Calculated properties

We ran DFT-PBEsol on a (100) slab of BaLaNO [Pca2_1] (3.7 Å thick film) and found that its IP is 2.1 eV.
When a (10-10) slab of BaLa2Se3 [P-3m1] (7.5 Å thick film) is calculated with DFT-HSE06, the calculated energy band gap is 0.0 eV.
We ran DFT-r2SCAN on W substituting for Sc in zircon-type ScVO4 [I41/amd] (1 in 6) and found that its energy of substitution is 6.4 eV.
When a (010) slab of V4Pd [Fmmm] (4.2 Å thick film) is calculated with r²SCAN+D3(BJ)-ATM, the DOS within ~0.2 eV of EF is 1.089 states/eV per atom.
When PbGeSi14C4 [P1] is calculated with PET-MAD-S 1.6 (machine-learned potential), the volume is 17 Å3/atom.
We ran DFT-HSE06 on fluorine incorporated on the oxygen sublattice in Ba2RuFeO6 [Fm-3m] (sublattice concentration 1/24) (remark: not the ground state; doubtful: it includes the strain energy of another functional's geometry) and found that its energy of substitution is -1.6 eV.
When the (11-20) surface of BaHfAs2 [R-3m] (8.0 Å film) is calculated with DFT-HSE06, the calculated energy band gap is 0.8 eV.
When a neutral In-on-Sc antisite (site 2 of 2) in Sc3InAl2N6 [C2/m] (36-atom cell, from the pure elements) is calculated with PET-OMat-S+D3(BJ) (machine-learned potential), the formation enthalpy is 4.9 eV.
We ran MS-B86bl on the (11-20) surface of Cu2Al3 [P-3m1] (8.2 Å film) (remark: doubtful) and found that its DOS within ~0.2 eV of EF is 0.242 states/eV per atom.
We ran PBEsol+DMFT on PdNi3 [R-3m] and found that its largest persistent d-electron local moment in the paramagnet is 0.449 Bohr magnetons, its largest unscreened (instantaneous) d-shell local moment is 1.054 Bohr magnetons and its mass enhancement m*/m is 2.603.
We ran EAM (force field) on Zr8Cu2FeNi [P422] and found that its volume is 18 Å3/atom.
When La3GaO [C2/m] is calculated with DFT-PBEsol (remark: without LO-TO splitting), the highest phonon wavenumber at q = 0 (without LO–TO splitting) is 335 cm⁻¹.
We ran DFT-HSE06 on cesium incorporated on the francium sublattice in FrNa2Cu3P2 [R-3m] (sublattice concentration 1/4) and found that its calculated largest Eg near the Fermi energy is 1.169 eV and its calculated energy gap between occupied and unoccupied states is 1.169 eV.
When tin incorporated on the vanadium sublattice in Cs2AgVS4 [Fddd] (25% Sn substitution) is calculated with GAM (remark: doubtful), the net magnetic moment of the simulation cell (spin only) is 1.001 Bohr magnetons.
When a neutral missing rubidium atom in Rb2GeAs2 [Ibam] (relative to the pure elements, supercell of 30 atoms) is calculated with AM05 (remark: doubtful: it includes the strain energy of another functional's geometry), the formation enthalpy is 1.7 eV.
We ran MACE-MPA-0 (machine-learned potential) on a neutral missing tellurium atom (next to 3 In and 3 Y) in YIn3Te4 [R-3m] (relative to the pure elements, supercell of 32 atoms) and found that its formation enthalpy is 2.4 eV.
We ran DFT-HSE06 on a (110) slab of ordered Ga0.4Al0.6N [I4/mmm] (8.2 Å thick film) and found that its electron affinity χ is 2.2 eV.
We ran DFT-HSE06 on the (110) surface of Cs3IrH6 [Fm-3m] (9.5 Å film) and found that its IP is 4.0 eV.
We ran HSE06+D3(BJ) on scandium incorporated on the hafnium sublattice (next to 3 Se and 3 Te) in ordered Hf0.75Ti0.25SeTe [P3m1] (sublattice concentration 1/9) (remark: doubtful: it includes the strain energy of another functional's geometry) and found that its energy of substitution is -0.5 eV.
When germanium incorporated on the carbon sublattice (next to 6 V) in NbVC [P3m1] (sublattice concentration 1/12) is calculated with DFT-r2SCAN, the DOS within ~0.4 eV of EF is 0.586 states/eV per atom.
When a (110) slab of Y2CuTe [Cmcm] (7.9 Å thick film) is calculated with DFT (LDA), the workfunction is 3.3 eV.
We ran r²SCAN+D3(BJ) on 3R-TaS2 [R3m] and found that its DOS within ~0.4 eV of EF is 0.618 states/eV per atom.
When K2CdGeSe4 [I-42m] is calculated with DFT-PBEsol, the volume is 27 Å3/atom.
When Zn substituting for Ag in NaAgIn2Te4 [I-4] (1 in 4) is calculated with DFT (LDA), the calculated largest Eg near the Fermi energy is 0.309 eV and the calculated energy gap between occupied and unoccupied states is 0.000 eV.